Calculations on a sheet of BiSb3Se3Te3 with PBE+D3(BJ) (remark: doubtful) yield an electron affinity of 4.75 eV.
Calculations on Mo2ReS6 [P3m1] (at 2 GPa) with PBE+D3(BJ) (remark: doubtful) yield a largest spin moment on one atom of 0.184 μB.